TaAsCl (space group R3m, no. 160), freestanding sheet, N = 2 layers / r²SCAN / electronic density of states near the Fermi level (within about 0.2 eV): 0.454 states/eV per atom
nickel (Ni), (001) surface, 10.5 Å thick film / PBE / electronic density of states near the Fermi level (within about 0.2 eV): 1.692 states/eV per atom / spin polarization P close to the Fermi level: -80.07 % / largest atomic spin magnetic moment: 0.743 Bohr magnetons
PdIn2, (010) film, about 7 Å thick ({100} on the underlying tetragonal axes), with Ga for the outermost In / WC (remark: doubtful) / electronic density of states near the Fermi level (within about 0.2 eV): 0.362 states/eV per atom
titanium monosilicide (TiSi), (100) surface slab, thickness ≈ 7 Å / PBEsol / electronic density of states near the Fermi level (within about 0.2 eV): 0.682 states/eV per atom
intermetallic CoCuSn2 (space group P-3m1, no. 164), (10-10) surface, 6.9 Å thick film / RPBE / electronic density of states near the Fermi level (within about 0.2 eV): 0.669 states/eV per atom
Mo2AsP (space group Pmn2_1, no. 31), (100) surface, 5.0 Å thick film / PBE / electronic density of states near the Fermi level (within about 0.2 eV): 0.562 states/eV per atom
zirconium carbide (ZrC), (001) surface slab, thickness ≈ 9 Å / LDA / electronic density of states near the Fermi level (within about 0.2 eV): 0.163 states/eV per atom
InLiO (indium lithium oxide) (space group P4/mmm, no. 123), (110) surface, 8.3 Å thick film / PBE / electronic density of states near the Fermi level (within about 0.2 eV): 0.151 states/eV per atom
PdSeS (space group P2_1/c, no. 14), (001) surface, 8.7 Å thick film / PBEsol / electronic density of states near the Fermi level (within about 0.2 eV): 0.324 states/eV per atom
TaNbAsP (space group Imm2), (100) surface, 10.1 Å film / RPBE / electronic density of states near the Fermi level (within about 0.2 eV): 0.559 states/eV per atom
TaNbN (tantalum niobium nitride) (space group P4/nmm, no. 129), (100) surface, 7.9 Å thick film / PBEsol / electronic density of states near the Fermi level (within about 0.2 eV): 0.727 states/eV per atom
rocksalt germanium carbide, (001) surface, 8.7 Å thick film / LDA (remark: doubtful) / electronic density of states near the Fermi level (within about 0.2 eV): 0.427 states/eV per atom
MoGeSi (space group I4mm), (110) surface, 4.6 Å film / PBE / electronic density of states near the Fermi level (within about 0.2 eV): 0.741 states/eV per atom
γ-CuTi (space group P4/nmm, no. 129), (001) surface, 11.7 Å thick film / WC / electronic density of states near the Fermi level (within about 0.2 eV): 1.106 states/eV per atom
intermetallic Ti3TaNi2Al6 (space group P2/m, no. 10), (100) surface, 13.5 Å thick film / PBE / electronic density of states near the Fermi level (within about 0.2 eV): 0.775 states/eV per atom
aluminum (Al), (111) surface, 11.6 Å thick film / LDA / electronic density of states near the Fermi level (within about 0.2 eV): 0.422 states/eV per atom
intermetallic GaAl3, (100) surface slab, ~13 Å slab cut parallel to the {211} planes of the cubic parent structure / vdW-DF-cx / electronic density of states near the Fermi level (within about 0.2 eV): 0.416 states/eV per atom
Mg3Lu (space group Pm-3m) / LDA / electronic density of states near the Fermi level (within about 0.2 eV): 0.779 states/eV per atom / Fermi-surface average of vF: 5.247 10⁵ m/s
FeB-type PtY, (010) surface, 6.7 Å thick film / PW91 / electronic density of states near the Fermi level (within about 0.2 eV): 0.559 states/eV per atom
HfTi2N3 (hafnium titanium nitride) (space group I4/mmm, no. 139) / r²SCAN / electronic density of states near the Fermi level (within about 0.2 eV): 0.355 states/eV per atom
TaNbC2 (tantalum niobium carbide) (space group P-6m2, no. 187), (11-20) surface, 7.6 Å thick film / PBEsol / electronic density of states near the Fermi level (within about 0.2 eV): 0.402 states/eV per atom
Tl2CO (space group P3m1) / PBE / electronic density of states near the Fermi level (within about 0.2 eV): 0.230 states/eV per atom
intermetallic Fe4Co (space group I4/m, no. 87), (110) surface, 8.9 Å thick film / PBEsol / electronic density of states near the Fermi level (within about 0.2 eV): 0.818 states/eV per atom / spin polarization P close to the Fermi level: -43.96 % / largest atomic spin magnetic moment: 2.934 Bohr magnetons
intermetallic IrRhAl2 (space group P4/mmm, no. 123) / r²SCAN / electronic density of states near the Fermi level (within about 0.2 eV): 0.254 states/eV per atom / Fermi-surface average of vF: 4.641 10⁵ m/s